compound & system & method & shortest adsorbate–surface C–Mo distance [angstrom] & largest C-H bond length change upon adsorption [angstrom] \\
\hline
CH4/Mo(110), clean surface & adsorbed as the whole molecule, 0.89 per square nanometre & r2SCAN+rVV10 & 2.95 & 0.014 \\